Calculated properties

crystal	theory	remark	transition level above valence band (+2/0) [eV]	transition level below conduction band (+2/0) [eV]	transition level relative to the vacuum level (+2/0) [eV]	transition level above valence band (0/-2) [eV]	transition level below conduction band (0/-2) [eV]	transition level relative to the vacuum level (0/-2) [eV]
1T-ZrS₂ (monolayer, free-standing), defect: S adatom	r2SCAN+rVV10	such values missed their lab check	0.00	1.54	-6.80	1.61	-0.08	-5.19